SnTe₂ [#164] by LDA+SOC => DOS within ~0.2 eV of E_F 0.537 states/eV per atom, ⟨v_F⟩ 9.189 10⁵ m/s